Calculated properties

At the HSE06+D3 level, WCl$_{6}$ (R$\bar{3}$, rhombohedral) shows a calculated bandgap of 2.78 eV.
According to HSE06, Mg$_{2}$ScTaO$_{6}$ (R3, rhombohedral) has a calculated bandgap of 6.09 eV.
According to HSE06, Li$_{2}$MgGe (F$\bar{4}$3m, cubic) has a calculated bandgap of 0.38 eV.
At the r2SCAN level, La$_{2}$Ni$_{2}$Au (Cmmm, orthorhombic) (biaxial ε$_{∥}$ = -2.4%, (001) plane) shows a calculated bandgap of 0.00 eV.
According to DSH, Ba$_{2}$AlNbO$_{6}$ (Fm$\bar{3}$m, cubic) has a calculated bandgap of 5.59 eV.
At the HSE06 level, SnPb2STe2 (P-3m1) shows a calculated bandgap of 0.61 eV.
According to HSE06, Ba3SrZn3F14 (P31m) has a calculated bandgap of 7.40 eV.
At the GW (G₀W₀@PBE) level, ordered Hf$_{0.5}$Zr$_{0.5}$O$_{2}$ (P$\bar{4}$m2, tetragonal) (biaxial ε$_{∥}$ = -1.2%, (001) plane) shows a calculated bandgap of 5.97 eV.
According to HSE06, AgCdAlTe$_{3}$ (Cm, monoclinic) (biaxial ε$_{∥}$ = -0.8%, (001) plane) has a calculated bandgap of 1.28 eV.
According to PBEsol, Sr$_{2}$Ca$_{2}$PBiO (I4mm, tetragonal) has a calculated bandgap of 0.80 eV.
At the HSE03 level, Sc$_{5}$Co$_{4}$Pb (P4/mmm, tetragonal) (remark: doubtful: it relaxed to a cell whose proportions differ from the given one's by over 8%) shows a calculated bandgap of 0.00 eV.
According to PBEsol, Sr$_{3}$Li$_{2}$Zn$_{2}$As$_{4}$ (P$\bar{3}$m1, trigonal) has a calculated bandgap of 0.00 eV.